Calculated properties

| crystal | space group | case | method | remark | specific surface energy [J/m^2] | experimental value |
|---|---|---|---|---|---|---|
| orthorhombic NaIO3 (sodium iodate) | Pnma | (110) slab | r2SCAN meta-GGA | - | 0.32 | - |
| rhombohedral MoO2F2 (molybdenum difluoride dioxide) | R3c | (01-12) slab | r2SCAN meta-GGA | - | 0.22 | - |
| monoclinic Rb2CdZn2GeTe6 (001) surface | C2/c | - | r2SCAN meta-GGA | - | 0.16 | - |
| HP-bismuth oxide (10-10) surface | P31c | - | r2SCAN+rVV10 | - | 0.60 | - |
| 10H-SiC | P3m1 | (10-11) surface | r2SCAN meta-GGA | may be polar | 3.39 | SiC (phase not stated): mean surface energy 2.8 J/m² (ceramic) |
| Sc2Nb2SnC3 | P63/mmc | (10-10) surface | DFT (PBEsol) | - | 1.84 | - |
| cubic zirconium platinum germanide ZrPtGe (331) surface | F-43m | - | r2SCAN meta-GGA | may be polar | 2.06 | - |
| L21 Ru2TaGa (110) surface | - | - | r2SCAN meta-GGA | - | 2.70 | - |